Calculated properties

We ran r²SCAN+U+rVV10 on Rb3MnCl6 in P21/c and found that its saturation magnetization is 0.15 T.
We ran r²SCAN+rVV10 on CsCuInCl6 in C2, monoclinic and found that its saturation magnetization is 0.042 T.